DFT results

Calculations on ZrHfGe₂As₂ (space group P4mm, #99) with SCAN+rVV10 yield a DOS near EF (about ±0.4 eV) of 0.323 states/eV per atom.

With hybrid DFT (HSE06), we obtain for a silicon atom occupying an aluminum lattice site (SiAl) (5-fold site) in Al₃Zn₄AuLa₂ (space group P-4m2, #115) (site fraction 1/12) a DOS near EF (about ±0.4 eV) of 0.369 states/eV per atom.

Calculations on Ti substituting for Nb (next to 2 Au and 12 Nb) in Nb3Au2 (space group I4/mmm) (1 in 15) with MS2 yield a DOS near EF (about ±0.4 eV) of 0.689 states/eV per atom.

With hybrid DFT (HSE06), we obtain for Au substituting for Ru in B2 TiRu (space group Pm-3m) (1 in 16) a DOS near EF (about ±0.4 eV) of 0.292 states/eV per atom.